First-principles data

Within harmonic transition-state theory on rev-vdW-DF2, the reaction Mo((CH3)3CN)2(N(CH3)2)2* + O* → Mo(CH3C(CH2)(CH3)N)((CH3)3CN)(N(CH3)2)2* + OH* on Mo(110) (remark: this method missed its lab check on barriers) is found to have a log10 of the forward rate constant in s⁻¹ (200 °C, per site at unit coverages) of -2.6, a log10 of the forward rate constant in s⁻¹ (300 °C, per site at unit coverages) of 0.1, a log10 of the forward rate constant in s⁻¹ (400 °C, per site at unit coverages) of 2.0 and a log10 of the backward rate constant in s⁻¹ (300 °C, per site at unit coverages) of 6.0.
isomerization of the cyclic adsorbate cyclo[C(CH3)(O)CHCHCHCH]* to ring-opened CH3C(O)CHCHCHCH* on Rh(211) was studied in harmonic transition-state theory on RPBE//rev-vdW-DF2, where its log10 of the forward rate constant in s⁻¹ (200 °C) equals 4.4, its log10 of the forward rate constant in s⁻¹ (300 °C) equals 6.0, its log10 of the forward rate constant in s⁻¹ (400 °C) equals 7.1 and its log10 of the backward rate constant in s⁻¹ (300 °C) equals 2.0.